{"formula": "diamond cubic silicon", "case": "complex formed by substitutional Zn and Cr at an interstitial site, charge 0, spin 2, about Cs symmetry, nucleus: Si with 4 Si at 2.33 to 2.36 Å, 4.86 Å from the atom with the most spin, mean of 2 alike", "xc": "PBEsol on HSE06 geometries", "net spin on the atom (in its Voronoi cell) [electrons]": 0.025}
{"formula": "initial intermediate in the rupture of the Si-N bond of Si(NH2)(OH)2-N(SiH3)2, a molecular model of silicon nitride, by the H2PO4⁻ anion in water", "case": "3 further explicit waters, etchant at 1 mol/L, associative path; at this point: adduct", "xc": "ωB97M-V/SMD//B3LYP-D4", "Si-N Wiberg bond order (bond to the leaving group)": 0.68, "intrinsic atomic orbital charge on the central Si [e]": 1.79, "intrinsic atomic orbital charge on the leaving N [e]": -1.34}
{"formula": "outward H diffusion at the (100) surface of ferromagnetic Ni", "case": "H areal density 1.8 × 10¹⁴ cm⁻², depth 2.15–4.3 Å → 0–2.15 Å, lowest-energy subsurface site in each range, w/o tunneling", "xc": "RPBE + harmonic transition-state theory on rescaled rev-vdW-DF2 geometries and vibrations", "remark": "the same calculation in rev-vdW-DF2 missed its lab check", "log10 of the rate constant in s⁻¹ (200 °C)": 7.8, "log10 of the rate constant in s⁻¹ (300 °C)": 8.7, "log10 of the rate constant in s⁻¹ (400 °C)": 9.3}
{"formula": "vacant O site near the interface of the Hf0.5Zr0.5O2/SiO2 stack on the (001) face of Si", "case": "0.9 Å into the amorphous SiO2 from interface 2, the first interface of SiO2 with Hf0.5Zr0.5O2, at a site bonded to 1 Si + 1 Zr, Fermi level at the VBM of Si, against O2 molecules", "xc": "HISS", "remark": "one site in one model; includes a wider rearrangement of the stack; not checked against measurements", "formation energy (charge +2) [eV]": 2.17}
{"formula": "(100) surface of molybdenum, initially bare, with 5.1 fluorine atoms added per square nanometer", "case": "recoil ejection of Mo from the surface, one trajectory following a 7.082 eV push of Mo directly away from the surface along its normal, 9 Mo-Mo and 1 Mo-F bonds holding it, 1.48 Å beneath the uppermost atom, 0.79 nm² cell at 0 K", "xc": "r²SCAN molecular dynamics", "rise of the Mo (at 15.25 fs) [Å]": 0.55, "rise of the Mo (at 32.52 fs) [Å]": 1.06, "rise of the Mo (at 51.16 fs) [Å]": 1.53, "rise of the Mo (at 74.04 fs) [Å]": 2.03, "rise of the Mo (at 103.46 fs) [Å]": 2.55, "rise of the Mo (at 136.15 fs) [Å]": 3.02}
{"formula": "baddeleyite-type hafnium oxide", "case": "complex formed by F at the O position and In at the Hf position, O site with 3 Hf ligands, mean bond length 2.08 Å, net spin moment 1 μB when the charge is +1 and 0 μB when it is 0", "xc": "HISS", "remark": "from an extrapolated curve; such values missed their lab check", "relaxation energy (charge +1, from the geometry of charge 0) [eV]": 1.35, "Huang Rhys factor (charge +1, from the geometry of charge 0)": 42}
{"formula": "the reaction SiF2N(CH3)2* → N(CH3)2* + SiF2* on Si/Ti-terminated Ti5Si3(0001)", "xc": "RPBE//rev-vdW-DF2", "remark": "the program warned about an electronic state; the barrier may be too low, as DFT didn't follow the whole path", "activation barrier from the adsorbed reactant [eV]": 1.27}
{"formula": "AlP (F-43m) with Cd on 3.12% of the Al sites (7.6×10²⁰ cm⁻³)", "case": "periodic array of neutral dopants, at the undoped r2SCAN lattice, no spin-orbit coupling", "xc": "HSE06 on r²SCAN geometries", "remark": "this method missed its lab check", "optical effective mass (undoped host with as many holes in rigid bands) [m_e]": 0.616, "unscreened plasma energy (undoped host with as many holes in rigid bands) [eV]": 1.30}